First-principles data

At the r2SCAN+U and HSE06 level, RbFe(HPO3)2 in P6_3mc, #186 shows a highest polar longitudinal frequency of 2560 cm-1. According to r2SCAN, BaGa2O3S in Imm2 has a highest polar longitudinal frequency of 809 cm-1. At the r2SCAN level, zinc(II) selenide in R3m, #160 shows a highest polar longitudinal frequency of 249 cm-1. In the lab, ZnSe (zincblende, F-43m) shows a zone-centre LO phonon of 253 cm⁻¹ (300 K). At the r2SCAN level, Sr3MgGe2O8 in C2/c, #15 shows a highest polar longitudinal frequency of 858 cm-1. At the r2SCAN and r2SCAN+rVV10 level, RbLi(NH2)2 in Pnma, #62 shows a highest polar longitudinal frequency of 3446 cm-1. At the r2SCAN and HSE06 level, LaCoN3 (lanthanum cobalt nitride) in P-1, #2 shows a highest polar longitudinal frequency of 1862 cm-1. At the r2SCAN level, CuAuS (copper gold sulfide) in Cmcm, #63 shows a highest polar longitudinal frequency of 395 cm-1. According to r2SCAN, Ba2RuH6 (barium ruthenium hydride) in Fm-3m, #225 has a highest polar longitudinal frequency of 1467 cm-1.